Relaxed structures from a DFT study of CHC(O)CCHCHC adsorbed on Pt(111)

They can include metastable forms and reference structures, such as a clean host or a free molecule. Learned potentials proposed many of the starting structures, and made any amorphous part.

A slab (C6H3OPt76), relaxed in rev-vdW-DF2 with the first 38 atoms held:
86
Lattice="12.1874 0 0 -6.0937 10.5546 0 0 0 25" pbc="T T F"
Pt 0 0 6
Pt 4.811 0.555 6
Pt 9.622 1.111 6
Pt 2.245 1.667 6
Pt 7.056 2.222 6
Pt -0.321 2.777 6
Pt 4.49 3.333 6
Pt 9.301 3.889 6
Pt 1.924 4.444 6
Pt 6.735 5 6
Pt -0.641 5.555 6
Pt 4.169 6.111 6
Pt -3.207 6.666 6
Pt 1.604 7.222 6
Pt 6.414 7.777 6
Pt -0.962 8.333 6
Pt 3.849 8.888 6
Pt -3.528 9.444 6
Pt 1.283 9.999 6
Pt 3.207 0.37 8.283
Pt 8.018 0.926 8.283
Pt 0.641 1.481 8.283
Pt 5.452 2.037 8.283
Pt 10.263 2.592 8.283
Pt 2.886 3.148 8.283
Pt 7.697 3.703 8.283
Pt 0.321 4.259 8.283
Pt 5.132 4.814 8.283
Pt -2.245 5.37 8.283
Pt 2.566 5.925 8.283
Pt 7.377 6.481 8.283
Pt 0 7.036 8.283
Pt 4.811 7.592 8.283
Pt -2.566 8.147 8.283
Pt 2.245 8.703 8.283
Pt -5.132 9.258 8.283
Pt -0.321 9.814 8.283
Pt 4.49 10.369 8.283
Pt 11.214 1.31 10.532
Pt 8.634 2.414 10.526
Pt -1.316 4.084 10.53
Pt 0.953 5.733 10.526
Pt -1.618 6.851 10.531
Pt 0.653 8.506 10.532
Pt 5.449 9.085 10.524
Pt 2.881 10.178 10.529
Pt 1.615 0.187 10.568
Pt 6.398 0.735 10.554
Pt 3.851 1.846 10.555
Pt 1.284 2.943 10.581
Pt 6.079 3.535 10.577
Pt 3.531 4.627 10.58
Pt 8.284 5.205 10.585
Pt 5.77 6.304 10.575
Pt 3.229 7.372 10.58
Pt -4.151 8.005 10.566
Pt -1.922 9.633 10.561
Pt 12.125 0.045 12.818
Pt 9.595 1.14 12.831
Pt 7.075 2.219 12.826
Pt -0.428 2.839 12.838
Pt 9.239 3.916 12.84
Pt 1.861 4.526 12.825
Pt -0.676 5.576 12.835
Pt -3.211 6.685 12.841
Pt 1.627 7.239 12.842
Pt 6.442 7.874 12.795
Pt -0.922 8.293 12.819
Pt 3.853 8.918 12.829
Pt 1.314 9.985 12.834
Pt 4.915 0.533 12.91
Pt 2.082 1.807 12.915
Pt 4.456 3.277 12.859
Pt 6.707 5.043 13.015
Pt 4.181 6.162 13.002
Pt -3.524 9.431 12.997
C 3.268 0.455 13.98
C 5.427 5.579 14.545
C 4.28 3.303 14.832
C 2.785 1.304 15.024
H 5.813 6.425 15.134
C 4.939 4.49 15.455
H 1.977 0.898 15.642
C 3.502 2.446 15.559
H 3.351 2.675 16.621
O 5.083 4.598 16.665

A slab (C6H3OPt76), relaxed in rev-vdW-DF2 with the first 38 atoms held:
86
Lattice="12.1874 0 0 -6.0937 10.5546 0 0 0 25" pbc="T T F"
Pt 0 0 6
Pt 4.811 0.555 6
Pt 9.622 1.111 6
Pt 2.245 1.667 6
Pt 7.056 2.222 6
Pt -0.321 2.777 6
Pt 4.49 3.333 6
Pt 9.301 3.889 6
Pt 1.924 4.444 6
Pt 6.735 5 6
Pt -0.641 5.555 6
Pt 4.169 6.111 6
Pt -3.207 6.666 6
Pt 1.604 7.222 6
Pt 6.414 7.777 6
Pt -0.962 8.333 6
Pt 3.849 8.888 6
Pt -3.528 9.444 6
Pt 1.283 9.999 6
Pt 3.207 0.37 8.283
Pt 8.018 0.926 8.283
Pt 0.641 1.481 8.283
Pt 5.452 2.037 8.283
Pt 10.263 2.592 8.283
Pt 2.886 3.148 8.283
Pt 7.697 3.703 8.283
Pt 0.321 4.259 8.283
Pt 5.132 4.814 8.283
Pt -2.245 5.37 8.283
Pt 2.566 5.925 8.283
Pt 7.377 6.481 8.283
Pt 0 7.036 8.283
Pt 4.811 7.592 8.283
Pt -2.566 8.147 8.283
Pt 2.245 8.703 8.283
Pt -5.132 9.258 8.283
Pt -0.321 9.814 8.283
Pt 4.49 10.369 8.283
Pt 8.668 2.386 10.531
Pt 1.288 2.935 10.527
Pt 6.099 3.526 10.534
Pt -1.275 4.036 10.531
Pt 3.537 4.624 10.529
Pt 8.348 5.173 10.527
Pt 0.957 5.72 10.535
Pt 3.201 7.393 10.524
Pt 1.601 0.162 10.578
Pt 6.412 0.733 10.558
Pt 11.237 1.234 10.581
Pt 3.861 1.833 10.552
Pt 5.791 6.329 10.579
Pt -1.585 6.854 10.582
Pt -4.167 7.961 10.582
Pt 0.638 8.519 10.569
Pt 5.453 9.064 10.573
Pt -1.916 9.626 10.554
Pt 2.846 10.171 10.565
Pt 9.613 1.092 12.844
Pt 2.241 1.684 12.825
Pt 7.076 2.272 12.818
Pt -0.31 2.703 12.841
Pt 4.494 3.366 12.828
Pt 9.312 3.842 12.829
Pt 1.926 4.408 12.832
Pt 6.714 5.016 12.836
Pt -0.628 5.427 12.84
Pt 4.151 6.103 12.835
Pt -3.231 6.568 12.823
Pt 1.609 7.145 12.822
Pt 3.767 8.861 12.798
Pt 4.786 0.656 12.906
Pt -0.989 8.116 12.916
Pt -3.452 9.433 12.858
Pt 6.378 7.765 13.001
Pt 1.302 10.003 12.991
Pt 6.078 10.513 13.014
C -0.415 9.826 13.975
C 6.258 9.135 14.543
C -3.385 9.282 14.83
C -0.906 8.987 15.024
H 5.333 9.043 15.133
C -4.742 9.264 15.453
H -0.15 8.495 15.645
C -2.254 9.041 15.56
H -2.376 8.807 16.623
O -4.908 9.345 16.663

A slab (C6H3OPt76), relaxed in rev-vdW-DF2 with the first 38 atoms held:
86
Lattice="12.1874 0 0 -6.0937 10.5546 0 0 0 25" pbc="T T F"
Pt 0 0 6
Pt 4.811 0.555 6
Pt 9.622 1.111 6
Pt 2.245 1.667 6
Pt 7.056 2.222 6
Pt -0.321 2.777 6
Pt 4.49 3.333 6
Pt 9.301 3.889 6
Pt 1.924 4.444 6
Pt 6.735 5 6
Pt -0.641 5.555 6
Pt 4.169 6.111 6
Pt -3.207 6.666 6
Pt 1.604 7.222 6
Pt 6.414 7.777 6
Pt -0.962 8.333 6
Pt 3.849 8.888 6
Pt -3.528 9.444 6
Pt 1.283 9.999 6
Pt 3.207 0.37 8.283
Pt 8.018 0.926 8.283
Pt 0.641 1.481 8.283
Pt 5.452 2.037 8.283
Pt 10.263 2.592 8.283
Pt 2.886 3.148 8.283
Pt 7.697 3.703 8.283
Pt 0.321 4.259 8.283
Pt 5.132 4.814 8.283
Pt -2.245 5.37 8.283
Pt 2.566 5.925 8.283
Pt 7.377 6.481 8.283
Pt 0 7.036 8.283
Pt 4.811 7.592 8.283
Pt -2.566 8.147 8.283
Pt 2.245 8.703 8.283
Pt -5.132 9.258 8.283
Pt -0.321 9.814 8.283
Pt 4.49 10.369 8.283
Pt 6.4 0.738 10.523
Pt 8.691 2.396 10.532
Pt 6.111 3.511 10.517
Pt 8.378 5.167 10.541
Pt 5.786 6.279 10.499
Pt 3.194 7.4 10.529
Pt -4.145 7.97 10.547
Pt 0.608 8.518 10.529
Pt 5.446 9.076 10.527
Pt 2.882 10.186 10.536
Pt 1.6 0.192 10.589
Pt 11.262 1.3 10.619
Pt 3.83 1.857 10.559
Pt 1.279 2.962 10.59
Pt -1.235 4.03 10.617
Pt 3.514 4.626 10.563
Pt 0.944 5.726 10.564
Pt -1.593 6.824 10.556
Pt -1.967 9.628 10.585
Pt 4.859 0.585 12.84
Pt 9.602 1.068 12.844
Pt 7.105 2.212 12.815
Pt 4.624 3.355 12.84
Pt 9.326 3.845 12.834
Pt 6.788 4.991 12.821
Pt 4.243 6.142 12.826
Pt -3.228 6.693 12.837
Pt 1.593 7.272 12.801
Pt 6.417 7.693 12.759
Pt -1.014 8.392 12.846
Pt 3.79 8.854 12.833
Pt 1.254 10 12.825
Pt 2.398 1.761 12.889
Pt 2.098 4.537 12.884
Pt -0.741 5.681 12.935
Pt 5.989 10.403 12.901
Pt -3.561 9.526 13.018
Pt -0.281 2.588 13.168
C 0.273 4.369 13.93
C -4.974 9.951 14.466
C 1.22 1.967 14.601
C 1.22 4.366 15.012
H -5.187 9.074 15.095
C 1.252 0.629 15.299
C 1.652 3.086 15.384
H 1.444 5.262 15.595
H 2.274 2.914 16.267
O 1.383 0.551 16.513

A slab (C6H3OPt76), relaxed in rev-vdW-DF2 with the first 38 atoms held:
86
Lattice="12.1874 0 0 -6.0937 10.5546 0 0 0 25" pbc="T T F"
Pt 0 0 6
Pt 4.811 0.555 6
Pt 9.622 1.111 6
Pt 2.245 1.667 6
Pt 7.056 2.222 6
Pt -0.321 2.777 6
Pt 4.49 3.333 6
Pt 9.301 3.889 6
Pt 1.924 4.444 6
Pt 6.735 5 6
Pt -0.641 5.555 6
Pt 4.169 6.111 6
Pt -3.207 6.666 6
Pt 1.604 7.222 6
Pt 6.414 7.777 6
Pt -0.962 8.333 6
Pt 3.849 8.888 6
Pt -3.528 9.444 6
Pt 1.283 9.999 6
Pt 3.207 0.37 8.283
Pt 8.018 0.926 8.283
Pt 0.641 1.481 8.283
Pt 5.452 2.037 8.283
Pt 10.263 2.592 8.283
Pt 2.886 3.148 8.283
Pt 7.697 3.703 8.283
Pt 0.321 4.259 8.283
Pt 5.132 4.814 8.283
Pt -2.245 5.37 8.283
Pt 2.566 5.925 8.283
Pt 7.377 6.481 8.283
Pt 0 7.036 8.283
Pt 4.811 7.592 8.283
Pt -2.566 8.147 8.283
Pt 2.245 8.703 8.283
Pt -5.132 9.258 8.283
Pt -0.321 9.814 8.283
Pt 4.49 10.369 8.283
Pt 6.388 0.729 10.541
Pt 11.206 1.305 10.532
Pt 1.257 2.96 10.527
Pt 3.525 4.611 10.541
Pt 0.952 5.731 10.524
Pt 3.218 7.389 10.532
Pt 0.637 8.505 10.543
Pt 5.447 9.067 10.53
Pt 2.881 10.186 10.526
Pt 1.587 0.168 10.565
Pt 3.848 1.825 10.574
Pt 8.647 2.431 10.562
Pt 6.088 3.528 10.558
Pt -1.329 4.08 10.583
Pt 8.335 5.196 10.584
Pt 5.791 6.263 10.575
Pt -1.614 6.861 10.567
Pt -4.168 7.962 10.554
Pt -1.928 9.627 10.573
Pt 12.092 0.061 12.845
Pt 9.584 1.134 12.831
Pt 2.177 1.736 12.828
Pt 7.006 2.164 12.787
Pt -0.374 2.805 12.847
Pt 4.467 3.329 12.844
Pt 1.931 4.451 12.827
Pt -0.592 5.547 12.83
Pt 4.191 6.099 12.84
Pt 1.65 7.205 12.827
Pt 6.355 7.807 12.81
Pt 3.837 8.883 12.832
Pt 1.33 9.992 12.815
Pt -3.168 6.752 12.877
Pt -0.873 8.29 12.916
Pt -3.682 9.54 12.9
Pt 4.795 0.569 13.022
Pt 9.287 3.933 13.016
Pt 6.74 4.999 12.992
C -1.939 9.516 14.018
C 7.985 4.437 14.539
C -3.336 6.835 14.842
H 7.633 3.572 15.123
C -2.859 9.281 15.084
C 8.425 5.543 15.457
C -3.232 7.981 15.586
H -3.098 10.145 15.714
H -3.52 7.922 16.642
O 8.418 5.366 16.669
